DFT results

| Formula | Case | Functional | Remark | Result |
|---|---|---|---|---|
| gallium vacancy near the heterointerface of pseudomorphic Al0.25Ga0.75N grown on GaN(0001) | 1.6 Å into the Al0.25Ga0.75N from interface 1, the Ga face, (0001), of GaN against Al0.25Ga0.75N, at a site bonded to 4 N | HSE06 | one site in one model; this method missed its lab check | U_eff = E(q+1) + E(q−1) − 2E(q) at q = -1 0.35 eV; U_eff = E(q+1) + E(q−1) − 2E(q) at q = -2 0.50 eV |
| Si | Al at a substitutional site next to Cr in an interstitial position, net spin 4 μB at charge +1 and 5 μB at charge 0 | DD-r2SCAN | such values missed their lab check | energy released on relaxing charge state +1 from the equilibrium geometry of charge state 0 to its own 0.06 eV; Huang–Rhys factor S for relaxation in charge state +1 from the geometry of charge state 0 2.5; effective phonon energy ħΩ in charge state +1, along the +1/0 configuration coordinate 23 meV; energy released on relaxing charge state 0 from the equilibrium geometry of charge state +1 to its own 0.07 eV; Huang–Rhys factor S for relaxation in charge state 0 from the geometry of charge state +1 2.8; effective phonon energy ħΩ in charge state 0, along the +1/0 configuration coordinate 24 meV |